Simulation summary

At the DFT (PBEsol) level, Ni3InSn2 in P6/mmm (remark: without LO-TO splitting) shows a top optical phonon of 254 cm-1.